At the PBEsol level, Sc2GaN3 in Cmcm shows a lowest optical phonon frequency at Γ (imaginary shown as negative) of 73.81 1/cm.